r2SCAN predicts that YMnInS3 (Cmcm) has a formation energy of -1.40 eV per atom.
r2SCAN gives the Pd-Ag-Au compound Pd3Ag3Au2 (Pmmm, #47) a formation energy of -0.11 eV per atom.